Simulation summary

## amorphous In-Ga oxide (In:Ga = 1:2), O atom (bonded to 2 In and 1 Ga; to 2 In and 2 Ga without the defect; 2.24 Å from the defect) at an O vacancy (charge +2; the missing O was bonded to 2 In and 2 Ga; nearest metals Ga at 2.3 Å, In at 2.4 Å, Ga at 2.4 Å, In at 2.4 Å and Ga at 3.3 Å)
DFT (r2SCAN) results
remark: not checked against measurements; a learned potential made the glass; without the cell's charged background, about 0.2 eV higher per unit of positive charge; with the core hole its sign may differ
O 1s binding energy shift without final-state effects, relative to the O average in the defect-free film: -0.01 eV
defect-induced initial-state shift in the O 1s binding energy of the same atom: 0.28 eV

## Mn solute at the fcc Cu Σ3 (112)[1-10] STGB, segregant areal density 1.6 nm^-2
DFT (PBEsol) results
remark: the same calculation in r2SCAN missed its lab check
strongest-binding-site segregation energy, relative to the most stable site in bulk Cu (negative if bound): -0.09 eV

## reaction AlH2(hfac)* → AlH(hfac)* + H* on Al/Cu-terminated η2-CuAl(001) (axes b < c < a), hfac: hexafluoroacetylacetonate
optB88-vdW//rev-vdW-DF2 results
remark: the same calculation in rev-vdW-DF2 missed its lab check
activation barrier relative to the adsorbed reactant: 0.58 eV
TS energy vs. gas-phase reactant: -3.02 eV

## Si-O bond scission in Si(CH3)2(OH)-OSi(OH)3 (low-k SiCOH cluster model) by aqueous F⁻ in the presence of NH4⁺, extra explicit H2O: 3, etchant: 1 mol/L, preassociated, mechanism: associative
PBE0-D3(BJ)/SMD//B3LYP-D4 results
remark: this method missed its lab check
Gibbs free energy of the reactant complex relative to the separated reactants at 25 °C: -2.6 kJ mol⁻¹
ΔG‡(TS1) vs. separated reactants (Si–F formation, 25 °C): 71.8 kJ mol⁻¹
ΔG(separated reactants → intermediate adduct) at 25 °C: 52.7 kJ mol⁻¹
ΔG(TS2, Si–O cleavage + H transfer) vs. separated reactants at 25 °C: 68.0 kJ mol⁻¹
Gibbs free energy change from the separated reactants to the product complex at 25 °C: 23.2 kJ mol⁻¹

## the aqueous cleavage of the Si-C bond of SiF3-CH3 (a cluster model of a low-k organosilicate) by water, 1 further explicit water, in pure water, associative path
LC-ωPBE-D3(BJ)/SMD//B3LYP-D4 results
remark: this method missed its lab check; a structure keeps a stray imaginary mode
ΔG‡(TS1) vs. separated reactants (Si–O formation, 25 °C): 37.2 kJ mol⁻¹

## formation of CH2CH2OH* and H* from CH3CH2OH* on the Ru(0001) slab with Cp preadsorbed at a surface density of 1.9 nm⁻², slab area 1.59 × 10⁻¹⁴ cm² per cell
RPBE//rev-vdW-DF2 results
remark: any barrier to entering the layer is left out
TS energy vs. gas-phase reactant: 1.35 eV

## substitutional Sb on the Mo site in amorphous MoN, unweighted average over sites
PBEsol on r²SCAN geometries results
remark: not checked against measurements; a learned potential made the glass
E_sub (vs. bulk Sb and bulk Mo): 3.17 eV

## amorphous In-Zn oxide (In:Zn = 1:5), O atom (bonded to 1 In and 3 Zn; 3.74 Å from the defect) at interstitial H (charge +1; as a hydroxyl; nearest metals Zn at 2.2 Å, Zn at 2.4 Å, Zn at 2.5 Å, Zn at 2.6 Å and Zn at 3.0 Å)
DFT (r2SCAN) results
remark: such values missed their lab check; a learned potential made the glass; includes a lasting rearrangement of the glass
C_Q(¹⁷O): -0.92 MHz
asymmetry parameter of the nuclear quadrupole interaction: 0.22

## wurtzite zinc oxide, point defect Mn_Zn, charge state +1, 4 unpaired electrons, free-carrier scattering neglected, defect concentration 1 × 10²⁰ cm⁻³, directionally averaged
r²SCAN + T-matrix and Boltzmann transport results
remark: this method missed its lab check on dopants that give free carriers; the defect's scattering is probably a little low; leaves out scattering by the defect's spin or reorientation
κL (300 K, defect IFC perturbation only): 36.0 W m⁻¹ K⁻¹

## wurtzite GaN (P63mc), Mg on Ga's site next to a vacancy of N, net spin 0 μB at charge +2 and 1 μB at charge +1
DFT (r2SCAN) results
remark: one charge is never the lowest (negative U); from an extrapolated curve; such barriers missed their lab check, and real ones can be far lower
classical electron-capture energy barrier from the crossing of the configuration-coordinate curves, initial charge +2: 0.40 eV

## wurtzite aluminum nitride (P63mc, No. 186), Ga_Al–V_Al center, charge -1, spin 1, about C1 symmetry, nucleus: Ga with 4 N at 1.91 to 1.95 Å, part of the defect, 3.78 Å from the atom with the most spin
PBEsol on HSE06 geometries results
remark: the isotropic part lacks core polarization
gallium-69 contact hyperfine constant: -36.6 MHz
axial hyperfine coupling constant b of ⁶⁹Ga (with A∥ = a + 2b): 1.58 MHz

## wurtzite-type AlN with zinc substituted on 16.7% and zirconium on 16.7% of the cation sites, (0001) layer, +1% biaxial strain, one quasi-random Al32Zn8Zr8N48 structure, lowest polarization-inversion path found with no constraint on the path, 48 formula units
DFT (PBEsol) results
remark: not checked against measurements
activation barrier for ferroelectric switching: 62.5 meV per formula unit

## reaction Co(iPr-dad)2* → Co(CH3CH(CH3)NCHCNCH(CH3)CH3)(iPr-dad)* + H* on Co/Si-terminated CoSi(100) precovered with 5.1 Cl per nm², 1.56 nm² cell, iPr-dad: 1,4-diisopropyl-1,4-diazabutadiene
harmonic transition-state theory on RPBE//rev-vdW-DF2 results
remark: the barrier may be far too high, as the path may not begin at the reactant's lowest pose; may be too fast, as any rise to the separated fragments isn't counted; the reactant is unbound in this method, so this means little
log10(k1/s⁻¹), forward step, T = 200 °C: -3.1
log10(k1/s⁻¹), forward step, T = 300 °C: -0.4
log10(k1/s⁻¹), forward step, T = 400 °C: 1.6

## α-Al2O3 (R-3c), Re on Al's site, charge +1, spin 3/2, about C3 symmetry
hybrid DFT (HSE06) results
total spin population on the Al atoms: 0.06 electrons
total spin population on the O atoms: 0.68 electrons
total spin population on the Re atoms: 2.27 electrons

## dissociation of adsorbed Ta(CH3)3Cl2 into adsorbed Ta(CH3)2Cl2 and CH3 on Si-terminated TaSi2(10-12) with 6.5 preadsorbed I atoms per nm², slab area 1.53 × 10⁻¹⁴ cm² per cell
optB88-vdW//rev-vdW-DF2 results
remark: the same calculation in rev-vdW-DF2 missed its lab check on clean surfaces' barriers; the surface itself rearranges; the layer rearranges into a higher form than its reference, and a lower one may exist; the search may have missed a lower arrangement of the layer; only an estimate, as no saddle converged
TS energy vs. gas-phase reactant: 1.27 eV

## CO2 on CO-precovered Rh(211) (9.4 CO/nm²), slab area 1.07 × 10⁻¹⁴ cm² per cell
optB88-vdW//rev-vdW-DF2 results
remark: the same calculation in rev-vdW-DF2 missed its lab check on clean surfaces; it binds differently on the clean surface
change in adsorbate binding energy from the clean surface (positive = weakened, negative = strengthened): 0.38 eV